Calculated properties

Compound	Space group	Case	Functional	Result
Mg2Pb4S3Se3	Cm	-	MACE-MPA-0 (machine-learned potential)	lowest optical phonon at the zone centre (negative if imaginary) 32.06 cm⁻¹
SrLa2TiO6	R-3	-	SevenNet-0 (machine-learned potential)	formation energy -3.2 eV/atom
AgAcPH	P4/nmm	strained +1.2% in shear between [100] and [001]	PBEsol	lowest optical phonon at the zone centre (negative if imaginary) 74.78 cm⁻¹
Si2S3	R-3m	-	r2SCAN+rVV10+SOC	density of states within about 0.2 eV of the Fermi level 0.166 states/eV per atom
Ti3TaGe2	P-3m1	-	PET-MAD-S 1.6 (machine-learned potential)	bulk modulus 140 GPa
Ti2Pt	I4/mmm	-	MACE-MPA-0 (machine-learned potential)	bulk modulus 184 GPa
Zr2N	P42/mnm	-	LDA	density of states within about 0.2 eV of the Fermi level 0.535 states/eV per atom
ZnAl2O4 spinel	Fd-3m	-	HSE06	theoretical smallest direct gap 5.979 eV